With SevenNet-0 (machine-learned potential), we obtain for monoclinic Hf2S7SeSn2 in Cm a lowest zone-center optical phonon frequency (negative if imaginary) of 43.29 cm^-1.
Calculations on ilmenite lithium metaniobate with PET-OMat-S (machine-learned potential) yield a lowest zone-center optical phonon frequency (negative if imaginary) of 158.9 cm^-1.
With DFT (LDA), we obtain for YIn2N3 in P-3m1 a lowest zone-center optical phonon frequency (negative if imaginary) of 101.8 cm^-1.
Calculations on AlCu in P4/mmm (-2% biaxial strain in the (110) plane) with DFT-PBE yield a lowest zone-center optical phonon frequency (negative if imaginary) of 223.0 cm^-1.
Calculations on SnSiO4 in P-3m1 with DFT-PBEsol yield a lowest zone-center optical phonon frequency (negative if imaginary) of -236.1 cm^-1.
With DFT-r2SCAN, we obtain for tetragonal LaFeSi (lanthanum iron silicide) in P4/nmm a lowest zone-center optical phonon frequency (negative if imaginary) of 95.04 cm^-1.
Calculations on 1T-rhodium ditelluride in P-3m1 with PET-OMat-S (machine-learned potential) yield a lowest zone-center optical phonon frequency (negative if imaginary) of 103.8 cm^-1.
With DFT-PBE, we obtain for delafossite CuO2Rh in R-3m a lowest zone-center optical phonon frequency (negative if imaginary) of 129.8 cm^-1.